DFT results

compound	symmetry	case	functional	remark	result
diamond cubic Si	Fd-3m	Al on Si's site next to interstitial C, charge 0, spin 1/2, about C2v symmetry, nucleus: Si with 4 Si at 2.33 to 2.36 Å, 3.24 Å from the atom with the most spin, mean of 4 alike	PBEsol on HSE06 geometries	-	spin density integrated over the atom's Voronoi cell 0.035 electrons
alpha-quartz SiO2	P3221	Al on Si's site, charge 0, spin 1/2, about C1 symmetry, nucleus: Si with 4 O at 1.60 to 1.62 Å, 3.99 Å from the atom with the most spin	HSE06 hybrid DFT	HSE06, which gave the structure, may spread the hole too far	spin density integrated over the atom's Voronoi cell -0.001 electrons; s contribution to the site's PAW-sphere spin magnetisation -0.001 electrons; l = 1 component of the spin population in the atom's PAW sphere -0.001 electrons; d contribution to the site's PAW-sphere spin magnetisation 0.001 electrons
m-HfO2	-	C–F defect pair (C_O–F_O), charge +2, spin 1/2, on the O site with 3 Hf at a mean 2.08 Å and the O site with 3 Hf at a mean 2.08 Å, about C1 symmetry, nucleus: Hf with 5 O at 2.09 to 2.16 Å, 1 C at 2.20 Å and 1 F at 2.25 Å, 2.2 Å from the atom with the most spin	HSE06 hybrid DFT	-	spin density integrated over the atom's Voronoi cell 0.029 electrons; l = 1 component of the spin population in the atom's PAW sphere 0.002 electrons; d contribution to the site's PAW-sphere spin magnetisation 0.019 electrons
3C-SiC	F-43m	B on C's site, 3C polytype, charge 0, spin 1/2, about C1 symmetry, nucleus: Si with 3 C at 1.87 to 1.88 Å and 1 B at 2.02 Å, 2.02 Å from the atom with the most spin	HSE06 hybrid DFT	-	spin density integrated over the atom's Voronoi cell 0.130 electrons; s contribution to the site's PAW-sphere spin magnetisation 0.007 electrons; l = 1 component of the spin population in the atom's PAW sphere 0.074 electrons; d contribution to the site's PAW-sphere spin magnetisation 0.015 electrons
β-Si3N4	P63/m	Mg on Si's site next to O on N's site, charge 0, spin 1/2, on the N site with 3 Si at a mean 1.74 Å, about C1 symmetry, nucleus: Si with 4 N at 1.73 to 1.74 Å, 3.34 Å from the atom with the most spin	HSE06 hybrid DFT	-	spin density integrated over the atom's Voronoi cell 0.000 electrons; l = 1 component of the spin population in the atom's PAW sphere -0.001 electrons; d contribution to the site's PAW-sphere spin magnetisation 0.001 electrons